DFT results

PBEsol+SOC run on RuLaBa₂O₆ [P1̄] finished: total magnetic moment per atom = 0.30 μB per atom